We ran r²SCAN+U on rhombohedral MnNiLa2O6 (R-3, no. 148) (T = 300 K) and found that its lattice thermal conductivity (a) is 2.4 W/(m K), its lattice thermal conductivity (b) is 2.4 W/(m K) and its lattice thermal conductivity (c) is 2.9 W/(m K).
When kilchoanite (Ca3Si2O7) (T = 600 K) is calculated with DFT-r2SCAN, the lattice thermal conductivity (a) is 1.5 W/(m K), the lattice thermal conductivity (b) is 1.6 W/(m K) and the lattice thermal conductivity (c) is 1.6 W/(m K).
When AuCr2Se4 (gold chromium selenide) (Fd-3m, no. 227) (T = 600 K) is calculated with DFT-r2SCAN (remark: metallic, and in good metals electrons carry most of the heat; the lattice part leaves out scattering by electrons, so may be too high), the lattice thermal conductivity is 1.7 W/(m K), the isotopically pure lattice thermal conductivity is 1.7 W/(m K), the lattice thermal conductivity in 100 nm grains is 1.2 W/(m K), the lattice thermal diffusivity is 0.88 mm²/s, the isochoric heat capacity is 1.90 MJ/(m³ K) and the heat capacity weighted anharmonic linewidth percent of frequency is 3.9.
When CaSnI4 (calcium tin iodide) (C2/m, no. 12) (T = 300 K) is calculated with r²SCAN+rVV10, the lattice thermal conductivity (a) is 0.57 W/(m K), the lattice thermal conductivity (b) is 1.5 W/(m K) and the lattice thermal conductivity (c) is 1.2 W/(m K).
When TaOBr3 (C2/m) (at 600 K) is calculated with r²SCAN+rVV10, the lattice thermal conductivity (b) is 4.1 W/(m K).
We ran DFT-r2SCAN on Dy3BeCrS7 (P63) (at 600 K) and found that its lattice thermal conductivity (a) is 0.86 W/(m K), its lattice thermal conductivity (b) is 0.86 W/(m K) and its lattice thermal conductivity (c) is 1.7 W/(m K).
When YInP2O8 (I-4m2, no. 119) (T = 600 K) is calculated with DFT-r2SCAN, the lattice thermal conductivity is 3.7 W/(m K), the isotopically pure lattice thermal conductivity is 3.7 W/(m K), the lattice thermal conductivity in 100 nm grains is 3.1 W/(m K), the lattice thermal diffusivity is 1.2 mm²/s, the isochoric heat capacity is 3.13 MJ/(m³ K) and the heat capacity weighted anharmonic linewidth percent of frequency is 3.3.
When MnGa2AlS6 (manganese gallium aluminum sulfide) (C2/c, no. 15) (T = 600 K) is calculated with DFT-r2SCAN, the lattice thermal conductivity (a) is 2.1 W/(m K), the lattice thermal conductivity (b) is 2.2 W/(m K) and the lattice thermal conductivity (c) is 2.6 W/(m K).
We ran DFT-r2SCAN on D019 Mn3Ge (T = 600 K) (remark: metallic, and in good metals electrons carry most of the heat; the lattice part leaves out scattering by electrons, so may be too high) and found that its lattice thermal conductivity is 4.8 W/(m K), its isotopically pure lattice thermal conductivity is 4.9 W/(m K), its lattice thermal conductivity in 100 nm grains is 4.5 W/(m K), its lattice thermal diffusivity is 1.6 mm²/s, its isochoric heat capacity is 2.99 MJ/(m³ K) and its heat capacity weighted anharmonic linewidth percent of frequency is 2.3.
When NaBeAs (sodium beryllium arsenide) (P6_3/mmc, no. 194) (T = 600 K) is calculated with DFT-r2SCAN, the lattice thermal conductivity (a) is 5.5 W/(m K), the lattice thermal conductivity (b) is 5.5 W/(m K) and the lattice thermal conductivity (c) is 1.3 W/(m K).
When Ag2Cu2TiS4 (silver copper titanium sulfide) (I-42m, no. 121) (T = 300 K) is calculated with DFT-r2SCAN, the lattice thermal conductivity (a) is 0.87 W/(m K), the lattice thermal conductivity (b) is 0.87 W/(m K) and the lattice thermal conductivity (c) is 0.45 W/(m K).
When Sc2GeO5 (C2/c) (at 300 K) is calculated with DFT-r2SCAN, the lattice thermal conductivity (a) is 9.8 W/(m K), the lattice thermal conductivity (b) is 9.4 W/(m K) and the lattice thermal conductivity (c) is 9.6 W/(m K).